First-principles data

Task: estimate the r2SCAN+D3(BJ) result for a P-for-Te substitution (P_Te) (site 1 of 2) in Zr3SSe3Te2 in P3m1 (1 of 8 replaced).
Answer: DOS within ~0.4 eV of EF 0.184 states/eV per atom